Computed values

compound	symmetry	case	functional	remark	result
reactant complex of the gas-phase ligand exchange Ni(tmeda)Cl2 + Al(C2H5)3 → Ni(tmeda)(C2H5)Cl + Al(C2H5)2Cl	-	triplet; tmeda: tetramethylethylenediamine	r2SCAN-D4//ωB97X-D3(BJ)	not checked against measurements	ΔH_298 with respect to the isolated reactants -92.2 kJ/mol
vanadium interstitial in amorphous Ta4N	-	seeded in the largest open-volume sites and relaxed, site-averaged	r2SCAN meta-GGA	a learned potential made the glass	QB(V) at the TS of the lowest-Ea hop 0.38 e; V Bader volume in the transition state for the lowest-barrier migration hop 12.3 Å^3; μ(V) at the saddle point, lowest-barrier hop 0.1 Bohr magnetons; distance between V and the closest neighboring atom at the saddle point of the lowest-barrier jump 2.07 Å
rock-salt PbSe	Fm-3m	N on Se's site	DD-RSH-CAM	-	distance between N and its nearest neighbor Pb in the -1 charge state 2.29 Å; displacement of N from the lattice site in charge state -1 0.45 Å
a-InGaZnO4 (cooling rate 3 K/ps)	-	O atom (neighbours Ga at 2.11 Å (which has 5 O), In at 2.16 Å (5 O), In at 2.18 Å (5 O), In at 2.20 Å (6 O); 3.09 Å from the defect) at an O vacancy (charge +2; the missing O was bonded to 1 Ga and 2 Zn; nearest metals Zn at 2.1 Å, Ga at 2.1 Å, Zn at 2.9 Å, In at 2.9 Å and Ga at 3.1 Å)	LAK ΔSCF on r2SCAN geometries	not checked against measurements; a learned potential made the glass; includes a lasting rearrangement of the glass; without the cell's charged background, about 0.2 eV higher per unit of positive charge	XPS chemical shift ΔEb of the O 1s level relative to its mean in the defect-free film -0.43 eV